We ran rev-vdW-DF2 on a nanosheet of GeSb2Se4 (+2% in-plane uniaxial strain perpendicular to the shortest lattice vector, other dimensions fixed) and found that its mean nearest-neighbor separation is 2.785 Å, its geometric thickness (center to center of the outermost atoms) is 10.42 Å, its minimum first-shell distance around Sb is 2.795 Å and its d_max from Sb to its first coordination shell is 3.009 Å.
When hcp Rh [P63/mmc] (+2.4% uniaxial strain along [11-20]) is calculated with PET-OMat-S (machine-learned potential), the lowest zone-center optical phonon frequency (negative if imaginary) is 139.2 1/cm.